Computed values

With HSE06, we obtain for a (11-20)-oriented surface of magnesium mercury zinc sulfide MgHg2ZnS4 (No. 160) (8.0 Å film) a mean distance to the nearest neighbour of 2.385 Å, a distance between the film's outermost nuclei of 6.736 Å and a shortest distance between two atoms of 2.280 Å.

Calculations on ScAl4N5 (Imm2) with HSE06 yield a volume of 11.1 Å³ per atom.

With r²SCAN, we obtain for the neutral point defect V_Si (site 1 of 2) in SnGeSi2O8 (No. 3) (24-atom cell, from the pure elements) a defect formation energy of 14.25 eV.

Calculations on Sn substituting for Al in PtPd2Al (Fmmm) (1 in 8) with r²SCAN yield a substitution energy of 1.03 eV.

With r2SCAN+D3(BJ)-ATM, we obtain for the neutral point defect Se_Te (site 2 of 2) in Pt5S5Se3Te2 (No. 156) (45-atom cell, from the pure elements) a defect formation energy of -0.29 eV.

Calculations on Bi substituting for Sn in SnTe3 (P4/mmm) (1 in 8) with PBEsol (remark: doubtful) yield a substitution energy of 0.31 eV.

With r2SCAN+SOC, we obtain for a (110)-oriented surface of PtAuGa2 intermetallic (No. 26) (9.3 Å film) (remark: doubtful: it includes the strain energy of another functional's geometry) a surface energy of 1.03 J/m².

With r2SCAN+rVV10, we obtain for MnBiS2Br (C2/m) (remark: not the ground state) a calculated widest gap near the Fermi level of 1.364 eV and a calculated gap between filled and empty levels of 1.364 eV.

Calculations on the point defect Al_B (site 1 of 3) in niobium vanadium molybdenum boride NbVMo2B4 (No. 38) (1 in 12) with MACE-MPA-0 (machine-learned potential) yield a substitution energy of 2.51 eV.

Calculations on the (110) surface of La2Ni2Au (Cmmm) (11.3 Å film) with HSE06 yield a work function of 2.59 eV.

With r²SCAN, we obtain for the point defect Co_Ni (11-fold site) in VNi intermetallic (No. 62) (1 in 16) a lattice constant a of 9.552 Å, a lattice constant b of 3.936 Å, a lattice constant c of 4.995 Å, a mean distance from the doped site to its 11 nearest neighbours of 2.509 Å and a change in volume per atom of -0.138 %.

Calculations on a (11-20)-oriented surface of potassium sodium mercury bromide KNaHg2Br6 (No. 148) (14.2 Å film) with PBEsol yield an electron affinity of 4.25 eV.